| compound | symmetry | system | functional | remark | result |
|---|---|---|---|---|---|
| electron-impact ion-pair formation from gas-phase PdOBr giving PdO⁺ and Br⁻ | - | - | PBE0-D3(BJ)//ωB97X-D3(BJ) | not checked against measurements | thermochemical threshold at 0 K 8.23 eV |
| amorphous InGaZnO4 | - | O atom (bonded to 3 Ga; 3.96 Å from the defect) at an O vacancy (charge 0; the missing O was bonded to 1 In and 2 Zn; nearest metals Zn at 1.9 Å, In at 1.9 Å, Zn at 2.3 Å, Ga at 2.8 Å and Ga at 3.0 Å) | r2SCAN meta-GGA | not checked against measurements; a learned potential made the glass; with the core hole its sign may differ | initial-state ΔBE(O 1s) vs. the O mean in the defect-free film 0.89 eV; O 1s BE shift (initial state only, same atom, defective minus pristine) -0.01 eV |
| formation of [Sr(H2PO4)(H2O)7]⁺ from [Sr(H2O)9]²⁺ and H2PO4⁻ with release of 2 H2O in aqueous solution | - | ligand, in any protonation state: phosphate | ωB97M-V/SMD//B3LYP-D4 with no outer waters | this method missed its lab check; the method's mean absolute error on like measurements is 8.1 log units | log10 of the association constant at 25 °C 2.8; standard Gibbs free energy of reaction at 25 °C -15.9 kJ mol⁻¹ |
| vitreous Si3N4 | - | reaction Si-N + HCl → Si-Cl + H-N of one molecule with one Si-N bond, at one 1.8 Å bond picked as typical, with the attacked Si bonded to 4 N, and the leaving N to 3 Si at angles of 100° and 135° to the bond | r²SCAN+rVV10 | this method missed its lab check on reaction energies; a learned potential made the glass; other bonds change too; the molecule splits at another bond first | ΔG_r (T = 25 °C, p_i = 1 bar for every gas) 1.87 eV; ΔG_r (T = 400 °C, p_i = 1 bar for every gas) 2.49 eV; ΔG_r (T = 900 °C, p_i = 1 bar for every gas) 3.29 eV |
| C2H4/Ru(10-15) adsorption system | - | - | r²SCAN+rVV10//rev-vdW-DF2 | the same calculation in rev-vdW-DF2 missed its lab check | adsorption energy E_ads (negative = bound) -2.03 eV; ΔE_form (ref. CH4(g) and H2(g)) 0.59 eV |
| gas-phase insertion Si(CH3)3(N(CH3)2) + SiF2 → CH3N(CH3)Si(CH3)2SiF2CH3 | - | - | ωB97M-V//ωB97X-D3(BJ) | - | Eckart tunneling coefficient of the highest-lying transition state at 100 °C 1.1; Eckart tunneling coefficient of the highest-lying transition state at 200 °C 1.1; Eckart tunneling coefficient of the highest-lying transition state at 300 °C 1; Eckart tunneling coefficient of the highest-lying transition state at 400 °C 1 |
| gas-phase reaction SiH2I2 + H2O → SiHI2(OH) + H2 | - | - | ωB97M-V//PBE0-D3(BJ) | - | ΔH_298K for the reaction -89.0 kJ mol⁻¹; ΔG (298 K, 1 bar) -82 kJ mol⁻¹; ΔG (500 K, 1 bar) -78 kJ mol⁻¹; ΔG (700 K, 1 bar) -75 kJ mol⁻¹ |
| a-SiO2 with an OH site density of 4.1 sites/nm² | - | bis(ethylcyclopentadienyl)ruthenium adsorbed on a full inhibitor layer of dichlorodimethylsilane (bound by SiMe2Cl2 + H* → SiC2H6Cl* + HCl; 2.8 per nm²), less one molecule per cell,, 1.45 nm² cell | transition-state theory on ωB97M-V//r²SCAN+rVV10 | not checked against measurements; one patch of a glass that a learned potential made; the slab has a lower form; with estimated vibrations | Arrhenius E_a for molecular desorption at 250 °C 0.87 eV; common logarithm of k_des in s⁻¹ for the molecularly adsorbed species leaving intact at 150 °C 7.8; common logarithm of k_des in s⁻¹ for the molecularly adsorbed species leaving intact at 250 °C 9.8; common logarithm of k_des in s⁻¹ for the molecularly adsorbed species leaving intact at 350 °C 11.2 |
| bare Mo(110) | - | reaction Mo(PhEt)2 → C16H19Mo* + H* (by C-H scission; Mo(PhEt)2 = bis(ethylbenzene)molybdenum) at a full inhibitor layer of butylphosphonic acid (bound by BuPO3H2 → PC4H10O3* + ½ H2; 5.9 per nm²), 1.54 nm² cell, gas at 10 Pa | transition-state theory on optB88-vdW//r²SCAN+rVV10 | not checked against measurements; from a constrained structure, not a true saddle; the inhibitors move aside, over an unknown barrier; with estimated vibrations | log10 of the rate constant from the adsorbed state in s⁻¹ at 250 °C -94.0 |
| wurtzite AlN with 25% Sc on the cation sublattice | - | stress-free, one quasi-random Al36Sc12N48 cell, single domain | GGA-PBEsol | - | C11 313 GPa; C12 146 GPa; C13 128 GPa; C33 224 GPa; C44 99 GPa |
| Al2MgO4 spinel | - | point defect Be_Al, with the pure elements as reservoirs | rev-vdW-DF2 with HSE06 band edges | not checked against measurements | ΔH_f (E_F = E_VBM + E_g/2) 2.88 eV; preferred defect charge q with the electron chemical potential at mid-gap -1 e |
| Si + Ti system (two neutral atoms in free space) | - | lowest electronic state found, relative to the separate atoms | scalar-relativistic MP2 | not checked against measurements | interatomic potential energy U(r) at r = 0.15 Å 10703.2 eV; interatomic potential energy U(r) at r = 0.2 Å 6123.0 eV; interatomic potential energy U(r) at r = 0.25 Å 3879.4 eV; interatomic potential energy U(r) at r = 0.3 Å 2662.7 eV; interatomic potential energy U(r) at r = 0.35 Å 1827.4 eV; interatomic potential energy U(r) at r = 0.4 Å 1278.8 eV |
| bixbyite In2O3 | Ia-3 | interstitial O, charge -1, spin 1/2, about C1 symmetry | HSE06 hybrid DFT | this charge is never the stable one | total indium spin population -0.02 electrons; total oxygen spin population 1.02 electrons |
| aqueous cleavage of the Sb-O bond of Sb(OH)2-OSb(OH)2 (a cluster model of the native oxide of a III-V compound of Sb) by F⁻ | - | 3 further explicit waters, etchant at 1 mol/L, associative path | r²SCAN-D4/SMD//B3LYP-D4 | this method missed its lab check | free energy of adduct intermediate IM3 with respect to the isolated reactants at 25 °C 45.8 kJ mol⁻¹; Gibbs free energy change from the separated reactants to the product complex at 25 °C 26.2 kJ mol⁻¹ |
| rutile TiO2 supercell (8 formula units) containing 1 oxygen vacancy and 2 Sc substituting for Ti | - | lowest arrangement found, stress-free, space group Imm2, the ideal rutile cell's axes a ≤ b | PBEsol on r²SCAN+rVV10 geometries | this method missed its lab check | optical dielectric constant ε_opt (E ∥ a) 5.77; high-frequency relative permittivity ε_∞ in the b direction 5.77; ε_∞ (E ∥ c) 6.44 |
| Nb-segregated Mo(001)/TiN(001) coincidence interface | - | one solute atom per 0.79 nm², matched at 8:9 surface cells, rotated by 45°, TiN strained by -0.7% and -0.7% | RPBE | not checked against measurements; an idealized interface, with no sites tried inside the TiN | solute binding energy at the most stable site relative to a substitutional site in bulk Mo, negative if bound -0.52 eV |